Calculated properties

Os8ReMo (Amm2) by r²SCAN → D_calc 21.06 g cm⁻³, energy relative to competing phases 31 meV atom⁻¹, cohesive energy Ec 7.85 eV/atom, electronic DOS g(EF) 0.64 per eV per atom
MnVNbH (C2/m) by GGA-PBEsol → theoretical energy gap 0.0 eV
V2O5 (Pnma) by r²SCAN+rVV10 → D_calc 3.49 g cm⁻³, energy relative to competing phases 20 meV atom⁻¹, cohesive energy Ec 5.93 eV/atom; vs expt.: V2O5 (Pmmn): cohesive energy = 5.6292 eV per atom (0 K); V2O5 (shcherbinaite, Pmmn): density = 3.36 g/cm³ (synthetic)
InY3N4 (P2/c) by r²SCAN → net magnetic moment μ 0.0 μB per atom
IrCo (Pnma) by r²SCAN → formation enthalpy 0.0 eV/atom
HfRhAg3O5 (Pc) by r²SCAN+rVV10 → net magnetic moment μ 0.0 μB per atom
CdTe(10-10) slab (P-3m1) by r²SCAN+rVV10 → surface formation energy 0.2 J m⁻²
MgYLaO4 (P4_122) by r²SCAN → D_calc 4.82 g cm⁻³, energy relative to competing phases 281 meV atom⁻¹, cohesive energy Ec 6.28 eV/atom
Ir8Ni8Sc6Si7(311) slab (Fm-3m), no spin by r²SCAN → surface formation energy 1.9 J m⁻²
Al3Ni2Cu6GeS12 (I-4) by r²SCAN → cell volume per atom 18 Å^3/atom
NbAlPtO6 (P2_12_12) by r²SCAN → formation enthalpy -2.3 eV/atom
SrVO3 (R-3m) by r²SCAN → D_calc 5.30 g cm⁻³, energy relative to competing phases 32 meV atom⁻¹, cohesive energy Ec 6.00 eV/atom, electronic DOS g(EF) 0.25 per eV per atom
TaInTl2S5 (C2/m) by r²SCAN → formation enthalpy -0.8 eV/atom
Lu2MgSnO6 (P21/c) by r²SCAN → bulk modulus 163 GPa
V2Ba3O8 (R-3m) by r²SCAN → D_calc 5.16 g cm⁻³, energy relative to competing phases -141 meV atom⁻¹, cohesive energy Ec 6.08 eV/atom; vs expt.: density = 5.14 g/cm³
BiNb6Sb (F4_132) by r²SCAN → theoretical energy gap 0.0 eV
CuFeRh2O5 (P63/mmc) by r²SCAN+U → shear modulus 58 GPa, Young modulus 158 GPa
La2Li2Ge3(001) slab (Cmcm) by r²SCAN → surface formation energy 0.9 J m⁻²
ZrSr2Se4 (Cmmm) by r²SCAN → net magnetic moment μ 0.0 μB per atom
NiZn2Al (Pm) by r²SCAN → net magnetic moment μ 0.0 μB per atom
Sc4La2O9 (C2/m) by HSE → theoretical energy gap 4.5 eV
MoCuKS4 (I-4) by r²SCAN → cell volume per atom 25 Å^3/atom
Ga5BaSi3 (C2/m) by r²SCAN → formation enthalpy -0.2 eV/atom
VO2F (P1) by r²SCANh → formation enthalpy -2.6 eV/atom
Ni2NdSbO6 (P2_12_12_1) by r²SCAN+U+rVV10 (remark: 4f moments left out) → highest magnetic moment on any atom 1.70 μB, saturation magnetization 0.00 T, FM stabilisation energy against the most favourable competing order -5 meV per magnetic atom
V2TiO4(100) slab (Fd-3m) by r²SCAN+U → surface formation energy 1.8 J m⁻²
Cr2AuSbO4 (P2_1/c) by r²SCAN+U+rVV10 → cell volume per atom 13 Å^3/atom
Nb2CN (R-3m) by r²SCAN → shear modulus 187 GPa, Young modulus 468 GPa
Ga12BaO19(10-10) slab (P6_3mc) by r²SCAN → surface formation energy 1.7 J m⁻²
Fe5Sc4Gd (P4/m) by r²SCAN → highest magnetic moment on any atom 7.52 μB, saturation magnetization 0.03 T, absolute DOS spin polarization at EF 47 %, FM stabilisation energy against the most favourable competing order -74 meV per magnetic atom
Sc2Ca2O5 (P2_1/m) by r²SCAN → cell volume per atom 12 Å^3/atom
AgHf2Se4 (P2/m) by r²SCAN+rVV10 → D_calc 7.68 g cm⁻³, energy relative to competing phases 31 meV atom⁻¹, cohesive energy Ec 5.20 eV/atom, electronic DOS g(EF) 0.10 per eV per atom